* Sc2PdCuAl4 (Amm2): DFT (PBEsol) electronic DOS in a window of about ±0.2 eV centered on the Fermi energy 0.315 states/eV per atom, Hill shear modulus 66.35 GPa, VRH-averaged elastic modulus E 165.6 GPa, Voigt-Reuss-Hill Poisson ratio ν_VRH 0.248, aggregate compressional wave velocity V_P 6.542 km s⁻¹, aggregate shear-wave velocity V_S 3.789 km s⁻¹
* PdAu2Al6 (Immm): PET-OMat-S (machine-learned potential) V/N 18.2 A^3/atom
* TiTa2Nb2 (C2/m): DFT (PBEsol) electronic DOS in a window of about ±0.2 eV centered on the Fermi energy 1.520 states/eV per atom, Hill shear modulus 43.96 GPa, VRH-averaged elastic modulus E 121.7 GPa, Voigt-Reuss-Hill Poisson ratio ν_VRH 0.385, aggregate compressional wave velocity V_P 4.538 km s⁻¹, aggregate shear-wave velocity V_S 1.964 km s⁻¹
* Ni2Si (P-62m), (10-10) surface, 16.6 Å film: MACE-MPA-0 (machine-learned potential) surface energy σ 2.28 J/m^2
* Y2Ni4CuAs3 (P-4m2), neutral Ni vacancy (site 1 of 3), 30-atom cell: r2SCAN meta-GGA electronic DOS in a window of about ±0.4 eV centered on the Fermi energy 0.516 states/eV per atom
* SrIr2Ge2 (I4/mmm), ruthenium replacing iridium, 1 in 10: AM05 (remark: doubtful: it includes the strain energy of another functional's geometry) substitution energy 0.22 eV
* Nb2CN (P3m1), (11-20) surface, 6.2 Å film: r²SCAN+SOC electronic DOS in a window of about ±0.2 eV centered on the Fermi energy 0.492 states/eV per atom
* LaNiCu2 (P-1): MACE-MPA-0 (machine-learned potential) (remark: doubtful: it relaxed to a cell whose proportions differ from the given one's by over 8%) lowest ω_opt(Γ) (< 0 if imaginary) 49.62 cm^-1
* tetragonal LaVO4, copper replacing vanadium, 1 in 6: DFT (PBEsol) (remark: doubtful) substitution energy 11.23 eV
* InGa6As7 (R3), carbon replacing arsenic (site 2 of 3), 1 in 14: r2SCAN meta-GGA substitution energy 2.74 eV
* SrLaGaO4 (I4mm), (100) surface, 3.8 Å film: HSE12 electron affinity χ 1.23 eV
* RhCo5Pt2 (I4/mmm), neutral platinum-site vacancy, 32-atom cell, from the pure elements: GAM (remark: doubtful: it includes the strain energy of another functional's geometry) E_f 2.62 eV
* chalcopyrite CdSnAs2 (I-42d), Se substituting for Cd, 1 in 8: HSE06 hybrid DFT (remark: doubtful: it includes the strain energy of another functional's geometry) substitution energy 2.02 eV
* Si8CGe7 (Cm), neutral hydrogen at an interstitial site, 32-atom cell: DFT (PBEsol) electronic DOS in a window of about ±0.4 eV centered on the Fermi energy 0.127 states/eV per atom
* Cu3Au-type Ni3Sn, hafnium replacing tin, 1 in 8: PET-OMAD-S (machine-learned potential) substitution energy -1.05 eV
* La4PoTe3 (Pm-3m), neutral tellurium-site vacancy, 32-atom cell, from the pure elements: r²SCAN+SOC (remark: doubtful: it includes the strain energy of another functional's geometry) E_f 4.48 eV
* tetragonal scheelite BiVO4 (I41/a), Zn substituting for Bi, 25% Zn: HSE06 hybrid DFT calculated largest energy gap near the Fermi level 2.932 eV, calculated HOMO-LUMO energy gap ΔE_HL 0.000 eV
* Hf4ZrSnN8 (Amm2): PET-OMAD-S (machine-learned potential) (remark: doubtful: the cell and its end members may not have kept one structure) mixing enthalpy with respect to Cmcm Hf2ZrN4 and Cmcm Hf2SnN4 -6.926 meV per atom
* Cu2GeS3 (Cmc21), (110) surface, 11.1 Å film: HSE06 hybrid DFT electron affinity χ 3.91 eV
* Ca2AgGaN (P21/m), (001) surface, 14.7 Å film: r2SCAN meta-GGA electronic DOS in a window of about ±0.2 eV centered on the Fermi energy 0.321 states/eV per atom
* Ni2AuIn2 (P4/mbm), (100) surface, 3.4 Å film: HSE06 hybrid DFT electronic DOS in a window of about ±0.2 eV centered on the Fermi energy 0.497 states/eV per atom
* Ti3Al (P63/mmc), gold replacing aluminum, 1 in 6: DFT (PBEsol) substitution energy 0.28 eV
* Y4RuIr2 (R-3m): SOGGA11 electronic DOS in a window of about ±0.4 eV centered on the Fermi energy 0.544 states/eV per atom
* Fe11Co (P-6m2), Al substituting for Fe (site 6 of 6), 9.09% Al: HSE06 hybrid DFT electronic DOS in a window of about ±0.4 eV centered on the Fermi energy 0.487 states/eV per atom, spin polarization ratio near the Fermi energy -53.77 %, total spin magnetic moment of the cell 32.69 μB, largest on-site spin moment 3.309 μB
* UOs3B2 (P6/mmm), neutral Os vacancy, 36-atom cell: DFT (PBEsol) (remark: doubtful) electronic DOS in a window of about ±0.4 eV centered on the Fermi energy 0.815 states/eV per atom, total spin magnetic moment of the cell 6.655 μB, largest on-site spin moment 1.129 μB
* Cd3SnSe4 (I-42m), (100) surface, 6.2 Å film: N12 calculated minimum direct energy gap 0.981 eV
* TaB2 (P-3m1), rhodium replacing tantalum, 1 in 18: r2SCAN meta-GGA a-axis length 3.094 Å, c-axis length 3.308 Å, average distance from the dopant site to its 12 nearest neighbors 2.464 Å, ΔV/V (per-atom volumes) 0.412 %
* TiSnS3Se (Cm), two-dimensional (2D) nanosheet, 1 layer: rVV10 E_form -0.75 eV/atom
* CaMg2Cu2, film with its surfaces parallel to the (010) planes, about 9 Å thick (on the ordered crystal's own axes), with Hg for the outermost Mg: DFT-LDA electronic DOS in a window of about ±0.2 eV centered on the Fermi energy 0.494 states/eV per atom
* Zr4ZnIn (C2/m), (100) surface, 14.6 Å film: r2SCAN meta-GGA work function 3.66 eV
* AuCu2 (P63/mmc), silver replacing gold, 25% Ag: WC electronic DOS in a window of about ±0.4 eV centered on the Fermi energy 0.320 states/eV per atom
* Sc3Pd2Zn (P4/mmm): r2SCAN meta-GGA calculated band gap E_g 0.00 eV